First-principles data

| formula | space group | functional | result |
|---|---|---|---|
| tetragonal Al1 Ca2 Ge3 Pd4 | P-4m2, no. 115 | r2SCAN | interband ε2 (3 eV) 4.6; interband ε2 (5 eV) 6.3 |
| Cu6ZnSi | P-6m2 | r2SCAN | interband ε2 (3 eV) 10; interband ε2 (5 eV) 7.6 |
| hexagonal Ca7 Mg6 Si14 | P6/mmm, no. 191 | r2SCAN | interband ε2 (0.5 eV) 4.6; interband ε2 (0.75 eV) 7.6; interband ε2 (1 eV) 10; interband ε2 (1.25 eV) 8.3; interband ε2 (1.5 eV) 12; interband ε2 (2 eV) 13 |
| triclinic Nb6 Ta2 W1 | P-1, no. 2 | r2SCAN | interband ε2 (3 eV) 19; interband ε2 (5 eV) 23 |